Simulation summary

| Formula | Case | Theory | Remark | Result |
|---|---|---|---|---|
| a-HfO2 with a surface OH coverage of 6.7 per nm² | MoO2Cl2 adsorbed on a full inhibitor layer of bis(dimethylamino)dimethylsilane (bound by SiMe2(NMe2)2 + H* → SiC4H12N* + C2H7N; 1.7 per nm²), slab cell with a surface area of 1.19 nm² | transition-state theory on optB88-vdW//r2SCAN+rVV10 | not checked against measurements; one patch of a glass that a learned potential made; with estimated vibrations | molecular desorption activation energy from the local Arrhenius slope at 400 °C 1.59 eV; common logarithm of k_des in s⁻¹ for the molecularly adsorbed species leaving intact at 250 °C 2.6; common logarithm of k_des in s⁻¹ for the molecularly adsorbed species leaving intact at 400 °C 6.0; common logarithm of k_des in s⁻¹ for the molecularly adsorbed species leaving intact at 550 °C 8.2 |
| bare W(110) | reaction Hf(NEtMe)4 → Hf(NEtMe)3* + NEtMe* (Hf(NEtMe)4 = tetrakis(ethylmethylamido)hafnium) at a full inhibitor layer of butanethiol (bound by BuSH → C4H9S* + ½ H2; 6.1 per nm²), less one molecule per cell,, 1.48 nm² cell, gas at 10 Pa | transition-state theory on rev-vdW-DF2//r2SCAN+rVV10 | not checked against measurements; from a constrained structure, not a true saddle; the reference layer relaxed to a lower form; with estimated vibrations | log10 of the forward rate constant from the adsorbed state (s⁻¹) at 250 °C -61.5 |
| clean TiN(100) | reaction Mo(cht)(CO)3 → Mo(cht)(CO)2* + CO* (and then CO leaves to the gas; Mo(cht)(CO)3 = tricarbonyl(cycloheptatriene)molybdenum) at a full inhibitor layer of pyridine (bound by pyridine → C5H4N* + ½ H2; 4.5 per nm²), less one molecule per cell,, slab cell with a surface area of 1.78 nm² | r2SCAN+rVV10 | a spectator ligand has slipped on or left its metal; an unconfirmed saddle | Bader atomic charge of the Ti atom taking part in the reaction, at the transition state 1.96 e; Bader atomic charge of the Mo atom taking part in the reaction, at the transition state 1.38 e; Bader atomic charge of the C atom taking part in the reaction, at the transition state 1.02 e |
| a-SiO2 with a surface OH coverage of 4.1 per nm² | reaction Mo(MeCp)(CO)2(NO) → Mo(MeCp)(CO)(NO)* + CO (Mo(MeCp)(CO)2(NO) = dicarbonyl(methylcyclopentadienyl)(nitrosyl)molybdenum) at a full inhibitor layer of bis(dimethylamino)dimethylsilane (bound by SiMe2(NMe2)2 + H* → SiC4H12N* + C2H7N; 2.1 per nm²), less one molecule per cell,, supercell area 1.45 nm², p_gas = 10 Pa | transition-state theory on r2SCAN+rVV10 | not checked against measurements; one patch of a glass that a learned potential made; the reference layer relaxed to a lower form; the slab has a lower form; with estimated vibrations | log10 of the site-normalised net rate (s⁻¹) at 150 °C, parallel reactions not considered -18.1; log10 of the site-normalised net rate (s⁻¹) at 250 °C, parallel reactions not considered -15.0; log10 of the site-normalised net rate (s⁻¹) at 350 °C, parallel reactions not considered -12.9 |
| Ru(0001), with a quarter layer of O in hcp hollows (2×2) | reaction Ru(EtCp)2 → C14H17Ru* + H* (by C-H scission, on the surface's metal atoms; Ru(EtCp)2 = bis(ethylcyclopentadienyl)ruthenium) at a full inhibitor layer of aniline (bound by aniline → C6H6N* + ½ H2; 4.0 per nm²), 1.76 nm² cell, gas at 10 Pa | transition-state theory on rev-vdW-DF2//r2SCAN+rVV10 | not checked against measurements; assumes that the H is carried off; with estimated vibrations | log10 of the site-normalised net rate (s⁻¹) at 150 °C, parallel reactions not considered -17.7; log10 of the site-normalised net rate (s⁻¹) at 250 °C, parallel reactions not considered -14.4; log10 of the site-normalised net rate (s⁻¹) at 350 °C, parallel reactions not considered -12.1 |
| bare Cu(111) | reaction 2 PC6H6O3* → PC6H6O2* + PC6H5O3* + HO* at a full inhibitor layer of phenylphosphonic acid (bound by PhPO3H2 → PC6H6O3* + ½ H2; 4.7 per nm²), 1.48 nm² cell | r2SCAN+rVV10 | this method missed its lab check on layers' densities and losses; other bonds change too; the products may lie far above their lowest places | reaction energy excluding product desorption 2.16 eV |